Computed values

| crystal | symmetry | system | theory | result |
|---|---|---|---|---|
| Ge1 O8 Si3 | Immm, orthorhombic | Al_Ge defect, 1/4 substitution | PBEsol | lattice parameter a 5.457 Å; length of lattice vector b 5.977 Å; c 6.043 Å; average distance from the dopant site to its 6 nearest neighbors 1.865 Å; per-atom volume change ΔV/V0 -0.307 % |
| Cd2As2O7 | - | (110) film, about 11 Å thick | r²SCAN | E_vac − E_CBM 5.0 eV |